DFT results

scandium sesquitelluride (R-3m), temperature: 1200
functional: PET-MAD corrected by r²SCAN, by classical dynamics at 300 K
linear thermal expansion at 300 K in dynamics under a potential corrected by DFT: 18.0 10⁻⁶/K

Zr16N17 (P-3m1), temperature: 1600
functional: PET-MAD corrected by r²SCAN, by classical dynamics at 300 K
linear thermal expansion at 300 K in dynamics under a potential corrected by DFT: 8.3 10⁻⁶/K